DFT results

At the optB88-vdW//rev-vdW-DF2 level, Al(N(CH₃)₂)I2 adsorbed on Al-terminated Al₃Ti(110) (remark: the same calculation in rev-vdW-DF2 missed its lab check) shows an adsorption energy (negative values indicate binding) of -2.70 eV and a formation energy relative to Al(s), CH₄(g), NH₃(g), HI(g) and H₂(g) of -3.29 eV.